Computed values

According to DFT-r2SCAN, monoclinic gadolinium orthoniobate has a modulus of rigidity of 59 GPa and an E of 156 GPa.
At the DFT-r2SCAN level, SrHf3N4 (P6_3/mmc) shows a modulus of rigidity of 146 GPa and an E of 357 GPa.
According to r2SCAN+rVV10, La4BiTe7 (P-4m2) has a modulus of rigidity of 30 GPa and an E of 77 GPa.
According to DFT-r2SCAN, Zr3AlC (Cmcm) has a modulus of rigidity of 94 GPa and an E of 228 GPa.